Within r2SCAN, ZnRhTi$_6$ (Pm-3, cubic) is found to have a Ti–Ti nearest-neighbor distance of 2.51 angstrom, a shortest Ti–Zn distance of 2.81 angstrom and a shortest Ti–Rh distance of 2.82 angstrom. Pb4BiO4(PO4) (P-1) was studied in r2SCAN+rVV10, where its rate of change of the band gap with pressure equals -33.4 meV/GPa, its calculated volume deformation potential of the band gap a$_V$ equals 1.68 eV, its calculated rate of change of the minimum vertical gap with the natural logarithm of volume equals 1.83 eV and its bulk modulus B equals 50.2 GPa. BaSrAg3 (Cmcm) was studied in r2SCAN, where its atomic volume equals 30.6 Å³/atom. Gd-155 Moessbauer spectrometry of Sn$_7$Gd$_3$ (Cmmm, orthorhombic) was studied in r2SCAN, where its average Mössbauer isomer shift (IS) referenced to a source in a matrix of SmPd$_3$ equals 0.60 mm/s. Within r2SCAN, Pd$_2$EuSi$_2$ (I4/mmm, tetragonal) is found to have an imaginary part of the interband dielectric function at 0.5 eV of 79, an imaginary part of the interband dielectric function at 0.75 eV of 53, an imaginary part of the interband dielectric function at 1 eV of 37, an imaginary part of the interband dielectric function at 1.25 eV of 20, an imaginary part of the interband dielectric function at 1.5 eV of 14 and an imaginary part of the interband dielectric function at 2 eV of 8.0. Within r2SCAN, Cu$_2$ScCaSi$_2$ (P-3m1, trigonal) is found to have a lightness (L*) of 77, a CIE 1976 a* coordinate of 0.00, a CIELAB b* of 10 and a CIELAB chroma C* of 10. BiSbTeSe$_2$ (R3m, rhombohedral) was studied in r2SCAN+rVV10, where its atomic volume equals 30.0 Å³/atom. CoMn5(PO4)6 (P1) was studied in HSE06, where its max abs(m) in Mn atomic spheres equals 4.29 Bohr magnetons, its max abs(m) in Co atomic spheres equals 3.12 Bohr magnetons and its max abs(m) in O atomic spheres equals 0.11 Bohr magnetons. C$_6$H$_2$KN$_3$O$_7$ (P2$_1$/m, monoclinic) was studied in r2SCAN+rVV10, where its enthalpy of formation equals -0.36 eV atom⁻¹. Within r2SCAN, NaBi<sub>2</sub>IrO<sub>6</sub> (P2<sub>1</sub>/c) is found to have an absolute local spin moment on Ir including SOC of 0.63 Bohr magnetons. Within r2SCAN, Ga$_3$Fe$_2$ (P-3m1, trigonal) is found to have a B$_0$ of 108 GPa. MgCo3O(PO4)3 (P-1) was studied in r2SCAN+U, where its mean Bader atomic volume of magnesium equals 5.5 Å3, its mean Bader atomic volume of cobalt equals 8.1 Å3, its mean Bader atomic volume of phosphorus equals 2.8 Å3 and its mean Bader atomic volume of oxygen equals 14.2 Å3. Hf2Pd2Zn3 (C2/m) was studied in r2SCAN, where its ρ × λ (worst axis) equals 20.5 ×10⁻¹⁶ Ω m². Within r2SCAN+rVV10 shifted to the HSE06 gap, Tl$_2$TeS$_3$ (Pnma, orthorhombic) is found to have a static index of refraction (electronic only) of 3.04, a high-frequency dielectric constant ε$_∞$ of 9.25, a RI at 589 nm of 3.73, a long-wavelength Δn of 0.292, a Δn(589 nm) of 0.466 and an absorption threshold for vertical transitions at α = 1 μm⁻¹ of 1.96 eV. Within r2SCAN, Pd3PtSn (Pnma) is found to have a C$_{abs}$/V of a small sphere in water (400–700 nm) of 16 μm²/μm³ and a C$_{abs}$/V of a small sphere in water (700–1350 nm) of 3.9 μm²/μm³. Within r2SCAN, SrAu3Si2 (C2/m) is found to have an optical reflectivity R at 450 nm of 50 %, an optical reflectivity R at 550 nm of 52 %, an optical reflectivity R at 633 nm of 57 % and an optical reflectivity R at 650 nm of 58 %.